Calculated properties

Calculations on the initial uptake of MoCl5 after the inhibitor aniline (100 Pa; a layer with a one-molecule gap in each cell wherever it stays) on bare NiSi(010), in the setting Pnma, whose b is the shortest axis versus amorphous SiO2 with 4.1 OH per nm² (precursor pressure at the surface 10 Pa) with transition-state theory on optB88-vdW//r²SCAN+rVV10 (no better than guessing on published processes) (remark: r2SCAN+rVV10 missed its lab check on sticking probabilities; first steps on ideal surfaces, not a film's selectivity; one patch of a glass that a learned potential made; the slab has a lower form; this approach missed its lab check on selectivity; uptake on NiSi(010) is rough; uptake on SiO2 may be too low) yield a log10 of the uptake rate on NiSi(010) over that on SiO₂ at 250 °C of 0.0, a log10 of the uptake rate on NiSi(010) over that on SiO₂ at 400 °C of 0.4 and a log10 of the uptake rate on NiSi(010) over that on SiO₂ at 550 °C of 1.0.